Calculated properties

slab model of the orthorhombic Pca21 HfO2 (101) surface (free-standing, 6 cation layers), polar axis along c, 3 H2O adsorbed on each surface and 1 H⁺ transferred from the positive to the negative surface per 36 Å² cell by r2SCAN+rVV10 (remark: not checked against measurements) → mean bond length in cation layer 1 (counted from the polarization's positive face) 2.095 Å, mean bond length in cation layer 2 (counted from the polarization's positive face) 2.159 Å, mean bond length in cation layer 3 (counted from the polarization's positive face) 2.130 Å, mean bond length in cation layer 4 (counted from the polarization's positive face) 2.133 Å, mean bond length in cation layer 5 (counted from the polarization's positive face) 2.135 Å, mean bond length in cation layer 6 (counted from the polarization's positive face) 2.131 Å
reaction 3 MoH2Cp2(g) + 1/3 Si3H8(g) → Mo3Si(s) + 6 CpH(g) + 4/3 H2(g) by ωB97M-V with measured sublimation enthalpies and rev-vdW-DF2's formation energy of the solid (remark: this method missed its lab check) → reaction enthalpy at 298 K -2.66 eV
bare (100) face of TiN, reaction [C4H7O]* + HfCl4 → Cl* + [C4H7O]HfCl3* at a full inhibitor layer of butanal (bound by butanal → C4H7O* + ½ H2; 5.6 per nm²), 1.78 nm² supercell by rev-vdW-DF2//r2SCAN+rVV10 (remark: not checked against measurements; from a constrained structure, not a true saddle) → transition-state energy (relative to the separated reactants) 1.05 eV
the gas-phase ion-pair formation e⁻ + VCl3(SH) → VCl2(SH)⁺ + Cl⁻ + e⁻ by B2GP-PLYP-D3(BJ)//ωB97X-D3(BJ) (remark: not checked against measurements; the double hybrid and the other functionals disagree; spin-contaminated) → thermochemical threshold energy at 0 K 9.30 eV
pristine Ru(0001), RuO4 adsorbed on a full inhibitor layer of methanesulfonic acid (bound by MeSO3H → CH3SO3* + ½ H2; 5.7 per nm²), 1.57 nm² slab cell, gas phase at 10 Pa by transition-state theory on rev-vdW-DF2//r2SCAN+rVV10 (remark: not checked against measurements; each molecule is taken to wait as the bound ion; the adsorbed precursor is ionized, so this holds only at about one per cell; with estimated vibrations) → log10 of the equilibrium fractional coverage by the intact molecule, ignoring reactions (250 °C) 0.0
polar orthorhombic (Pca21) HfO2 with Al on 6.25% of the cation sites and compensating vacancies on 1.56% of the O sites, stress-free, one quasi-random Hf30Al2O63 cell, uniform polarization reversal with the polar and spacer layers swapping roles by r2SCAN+rVV10 (remark: not checked against measurements; another path to the same state is lower) → switching barrier 75.3 meV per formula unit
gaseous RhCl(PF3)⁻, anion of: chloro(trifluorophosphine)rhodium by ωB97M-V//ωB97X-D3(BJ) → ground-state spin multiplicity 2
amorphous indium zinc oxide with an atomic In:Zn ratio of 5:1, Zn atom (bonded to 5 O; 2.87 Å from the defect) at an O vacancy holding one H (charge -1; as H on metal; the missing O was bonded to 3 In; nearest metals In at 1.9 Å, In at 2.0 Å, In at 2.4 Å, In at 2.7 Å and Zn at 4.0 Å) by r2SCAN (remark: such values missed their lab check; a learned potential made the glass; the structure isn't a minimum in HSE06; it may ionize in a larger cell; metals trap two of the electrons, and in HSE06 such forms are almost never as stable as charge +1) → quadrupole coupling C_Q of ⁶⁷Zn 33.9 MHz, field-gradient asymmetry η 0.70
adsorbed nickel cluster of 3 atoms on single-layer WSe2, adsorption only, no surface reaction by r2SCAN+rVV10 (remark: this method missed its lab check; rests on an intact structure that is metastable against reacting with the surface; the flat form isn't level) → energy of the heaped or upright form less the flat-lying form 0.52 eV
low-density a-InGaZnO4 (ρ = 5.53 g/cm³), Zn atom (bonded to 3 O and 1 H; to 4 O without the defect; 1.77 Å from the defect) at an O vacancy holding one H (charge +1; as H on metal; the missing O was bonded to 1 In, 1 Ga and 2 Zn; nearest metals Ga at 1.9 Å, Zn at 2.0 Å, In at 2.3 Å, Zn at 2.6 Å and Ga at 3.5 Å) by HSE06 on r2SCAN geometries (remark: such values missed their lab check; a learned potential made the glass) → quadrupole coupling C_Q of ⁶⁷Zn 19.8 MHz
P-doped silica glass (PSG, atomic P/Si = 1/8, Si32P4O74 supercell), reaction P-O + HCl → P-Cl + H-O of one molecule with one P-O bond, at a representative 1.57 Å P–O bond, attacked P coordinated by 4 O, leaving O by 1 P and 1 Si, P–O–Si angle 134° by r2SCAN+rVV10 (remark: the glass is a bond-switching model; rough, as the saddle's unstable mode wasn't resolved) → zero-point correction to the transition-state energy (relative to the free gas and the empty glass) 0.11 eV
alpha-quartz SiO2, complex of Ga substituting for Si and a H interstitial (Ga_Si–H_i), charge +1, spin 1/2, about C1 symmetry, nucleus: Si with 4 O at 1.60 to 1.64 Å, 3.86 Å from the atom with the most spin by r2SCAN on HSE06 geometries (remark: HSE06, which gave the structure, may spread the hole too far) → net spin on the atom (in its Voronoi cell) -0.002 electrons
bare W(110), ordered monolayer of the alkyne C14H26 (R-C≡CH → RCC* + ½ H2, R = dodecyl), 4.04 molecules per nm², 2 per cell by optB88-vdW on rev-vdW-DF2 geometries (remark: not checked against measurements) → reaction energy per molecule (from the uncoated surface and the gas, negative if favourable) -4.84 eV
reaction MoOBr(g) + e⁻ → MoBr⁺(g) + O⁻(g) + e⁻ by r2SCAN-D4//ωB97X-D3(BJ) (remark: not checked against measurements) → thermochemical threshold energy at 0 K 12.99 eV
gas-phase reaction MoOF4 + SiCl(OSiH3)3 → Mo(OSi(OSiH3)3)ClF4, second reactant: a molecular model of a chloride; surface modeled: silica by ωB97X-D3(BJ) → Si-Cl distance (broken bond, in the product) 3.46 Å, Si-Cl Mayer bond order (broken bond, in the product) 0.00, Mo-Cl distance (new bond in the product) 2.31 Å, Mo-Cl Mayer bond order (new bond in the product) 1.05, Si-O distance (new bond in the product) 1.69 Å, Si-O Mayer bond order (new bond in the product) 0.87
cubic diamond (C), substitutional In impurity (In_C), net charge -1 e by PBEsol (remark: from a small supercell, whose images affect the defect strongly) → distance from In to C (the 4 nearest C) 1.89 Å, stretching force constant between In and C (the 4 nearest C) 29.5 eV/Å²